Simulation summary

4H-SiC (P6<sub>3</sub>mc), P<sub>Si</sub>-P<sub>C</sub> associate, 4H polytype, charge +1, spin 1/2, on the hexagonal site of C and the quasi-cubic site of Si, about Cs symmetry, nucleus: P with 3 Si at 2.15 to 2.17 Å and 1 P at 2.20 Å, part of the defect, 2.2 Å from the atom with the most spin | DD-PBE0 on HSE06 geometries (remark: this charge is never the stable one; the isotropic part lacks core polarization) | ³¹P Fermi contact hyperfine constant: 359 MHz | anisotropic part of the ³¹P hyperfine tensor, (A∥ − a<sub>iso</sub>)/2: 20.3 MHz